DFT results

formula, system, theory, remark, result
reaction Al(MeCp)(CH3)* → Al(MeCp)* + CH3* on Al/Sc-terminated Al3Sc(111), -, optB88-vdW//rev-vdW-DF2, this method puts whole depositions too far uphill, reaction energy (each species adsorbed separately) -0.04 eV
"loss of one O atom from adsorbed CH2C(C)C(C)CH2O to the Ru(0001) surface, leaving CH2C(C)C(C)CH2* and O*, at an oxygen precoverage of 11.8 atoms per nm²", A = 1.02 nm², rev-vdW-DF2, not checked against measurements, reaction energy (each species adsorbed separately) -0.90 eV
reaction of adsorbed NH with adsorbed O to give adsorbed OH and adsorbed N on the Al-terminated (110) surface of Al3Ta, -, rev-vdW-DF2, not checked against measurements, reaction energy (each species adsorbed separately) 1.00 eV
clean W(110), "reaction Mo(CO)6 → Mo(CO)5* + CO* at a full inhibitor layer of iodoethane (bound by EtI → C2H4* + I* + ½ H2; 2.7 per nm²), supercell area of 1.48 nm²", r2SCAN+rVV10, "not checked against measurements; the inhibitors move aside, over an unknown barrier", reaction energy (from the separated reactants to the adsorbed products) -1.21 eV